Computed values

Compound	Case	Method	Remark	C_Q (e²qQ/h) of ²H [MHz]	EFG tensor asymmetry
low-density a-InGaZnO4 model with ρ = 4.75 g·cm⁻³	H atom (neighbours Ga at 1.62 Å (which has 3 O), Zn at 1.88 Å (3 O); nearest O at 2.55 and 2.59 Å) at an O vacancy holding two H (charge 0; as two H on metals; the missing O was bonded to 2 In, 1 Ga and 1 Zn; nearest metals In at 2.0 Å, Ga at 2.3 Å, In at 2.5 Å, Zn at 2.5 Å and Zn at 3.4 Å)	HSE06 on r2SCAN geometries	such values missed their lab check, which had only other elements; a learned potential made the glass	0.068	0.20